Simulation summary

Crystal & Symmetry & Case & Method & Work function [eV] \\
\hline
CrRb$_{3}$Se$_{4}$ & Pnma & (210) surface & r2SCAN+rVV10 & 4.12 \\
Al$_{2}$FeOsTa$_{2}$ & P2$_{1}$/m & (021) surface & DFT-r2SCAN & 4.40 \\
AuAl & C2/m & (31-2) surface & DFT-r2SCAN & 4.69 \\
Zr2TaN3 & I4/mmm & (110) surface & DFT-r2SCAN & 2.39 \\
antiperovskite Sr3SnO & Pm-3m & (110) surface & r2SCAN+rVV10 & 1.83 \\
AgTe$_{3}$ & Im$\bar{3}$m & (100) surface & r2SCAN+rVV10 & 4.60 \\
IrLaO & Cmcm & (130) surface & DFT-r2SCAN & 3.38 \\
Ti$_{2}$(OH)$_{2}$C & R$\bar{3}$m & (0001) surface & r2SCAN+D4 & 1.94 \\
Ho2ScHfRe6Os2 & P3m1 & (11-20) surface & DFT-r2SCAN & 4.06 \\
Al$_{3}$Ir$_{8}$Li$_{3}$Sn$_{5}$Ta$_{8}$ & Pmm2 & (100) surface & DFT-PBEsol & 4.19 \\
HgPd$_{2}$Zr$_{6}$ & I4/mmm & (110) surface & DFT-r2SCAN & 3.84 \\
Hf$_{5}$N$_{10}$Y$_{4}$ & C2/m & (001) surface & DFT-r2SCAN & 2.66 \\